rhombohedral Nb2W2O11 (No. 166) by DD-r2SCANH -> calculated E_g (direct) 4.670 eV
hexagonal LiBaAs (No. 194) by PBEsol (remark: doubtful) -> ε_∞ (isotropic average) 9.867, mean phonon thermal conductivity κ_ph at a temperature of 300 K 2.275 W/m-K, basal-plane (⊥ c) lattice thermal conductivity at room temperature 2.318 W/m-K, c-axis κ_lat at room temperature 2.188 W/m-K, average κ_L at room temperature (isotopically pure) 2.294 W/m-K, n_∞ (orientational average) 3.141
tetragonal Sn3Si7 (No. 119), biaxially strained by -1% in the (001) plane by SevenNet-0 (machine-learned potential) (remark: doubtful: it relaxed to a cell whose proportions differ from the given one's by over 8%) -> softest optical mode frequency at q = 0 (negative if unstable) 38.27 cm-1
cubic Lu6In2O (No. 225) by LDA -> density of states within about 0.2 eV of the Fermi energy 0.782 states/eV per atom